Computed values

## rhombohedral In3Ga4As7 (R3m)
PET-MAD-S 1.6 (machine-learned potential) results
modulus of rigidity (Hill average): 32.16 GPa
VRH-averaged elastic modulus E: 81.55 GPa
single-crystal elastic constant C11: 104.8 GPa
single-crystal elastic constant C12: 36.51 GPa
single-crystal elastic constant C13: 30.99 GPa
single-crystal elastic constant C33: 121.3 GPa